Computed values

Cs2AgCl4 [Cmmm, #65]
functional: HSEsol
E_form: -1.44 eV per atom

Na3Tl2Pb2F9 [C2/m, #12]
functional: r2SCAN meta-GGA
E_form: -2.47 eV per atom

Fe2NiPd [I-4m2, #119]
functional: r2SCAN meta-GGA
E_form: -0.04 eV per atom

Heusler Ru2NbGa
functional: r2SCAN meta-GGA
E_form: -0.59 eV per atom

LiYTe2 [P-42_1m, #113]
functional: r2SCAN+rVV10
E_form: -1.49 eV per atom

Ca2AsBr [R-3m]
functional: r2SCAN+rVV10
E_form: -1.80 eV per atom

G-phase Nb6Co16Si7
functional: r2SCAN meta-GGA
E_form: -0.47 eV per atom

LaYBrCl2 [C2/m, #12]
functional: r2SCAN meta-GGA
E_form: -2.04 eV per atom